Calculated properties

## AlBN2 (space group P-4m2, No. 115), +3.6% shear, axes [100] and [001]
LDA results
energy relative to the unstrained structure: 7.026 meV atom⁻¹
τ: 7.894 GPa

## LiAg3O2 (space group Ibam, No. 72), +3.38% shear, axes [010] and [001]
PET-OMAD-S+D3(BJ) (machine-learned potential) results
energy relative to the unstrained structure: 1.322 meV atom⁻¹
τ: 0.965 GPa

## ordered Hf0.5Ti0.5N (space group P-6m2, No. 187), (10-10) biaxial strain, ε_∥ = -3%, ε_⊥ = 0
CHGNet 0.3.0 (machine-learned potential) results
energy relative to the unstrained structure: 37.71 meV atom⁻¹
average in-plane normal stress (+ tensile, − compressive): -19.41 GPa

## La2ZrTiO7 (space group Cmc21, No. 36), +2% strain along [100], no Poisson relaxation
PBEsol results
energy relative to the unstrained structure: 4.219 meV atom⁻¹
uniaxial stress (tension positive): 5.371 GPa